Calculated properties

Crystal  Space group  Case  Functional  Remark  Result
Sn4SiGe3  P3m1  neutral Si vacancy defect (VSi), relative to the pure elements, supercell of 32 atoms  PET-MAD-S 1.6 (machine-learned potential)  -  energy of formation 0.3 eV
GeP  C2/m  2D slab, 1 ML  PBE+D3(BJ)  doubtful: the result may owe much to the strain of another method's geometry  E_vac − E_CBM 4.1 eV